InGaZnO₄ (amorphous, low density, 4.75 g/cm³), Zn atom (neighbours O at 1.86, 1.88 and 1.91 Å; nearest metal Ga at 3.06 Å; 4.62 Å from the defect) at an O vacancy (charge +1; the missing O was bonded to 1 Ga and 2 Zn; nearest metals Ga at 1.8 Å, Zn at 2.6 Å, Zn at 2.8 Å, In at 3.0 Å and Ga at 3.7 Å) / HSE06 on r2SCAN geometries (remark: not checked against measurements; a learned potential made the glass; the isotropic part lacks core polarization; this form is never the stable one in HSE06) / A_iso(⁶⁷Zn) 17.1 MHz / principal value of A(⁶⁷Zn) with the smallest magnitude 16.3 MHz / intermediate-magnitude principal value of the ⁶⁷Zn hyperfine tensor 16.9 MHz / ⁶⁷Zn hyperfine coupling A_zz (largest-magnitude principal value) 18.2 MHz